Simulation summary

La2GaAlO6 [P21/c, #14], temperature: 400 by DFT (r2SCAN) => r2SCAN Boltzmann-transport lattice thermal conductivity κ_l along the best-conducting direction at 400 K 4.51 W m-1 K-1, isotope-pure κ_ph at T = 400 K, averaged over directions (BTE, r2SCAN) 3.98 W m-1 K-1, Γ_4ph/Γ_total of heat-carrying phonons at 400 K (r2SCAN, BTE) 13.2 %, mean free path above which phonons carry half of the heat at 400 K (Boltzmann transport, r²SCAN) 7.5 nm, r2SCAN-BTE κ_l ∥ a at 400 K 4.01 W m-1 K-1, BTE-calculated b-direction phonon thermal conductivity κ_ph at 400 K in r2SCAN 3.58 W m-1 K-1